{"compound": "ZrTaSi₄", "space_group": "Amm2", "method": "SCAN", "remark": "doubtful: it includes the strain energy of another functional's geometry", "formation energy [eV per atom]": -0.40}
{"compound": "HfSnGe2O8", "space_group": "Cmm2", "system": "+2.25% biaxial strain in the (001) plane", "method": "DFT (LDA)", "volume [Å³ per atom]": 10.9}
{"compound": "ZnCdHgSe₃", "space_group": "P3m1", "method": "DFT-PBEsol", "formation energy [eV per atom]": -0.45}
{"compound": "TaNbS2Te2", "space_group": "P-6m2", "system": "+1.5% biaxial strain in the (0001) plane", "method": "r²SCAN+rVV10", "computed band gap [eV]": 0.00}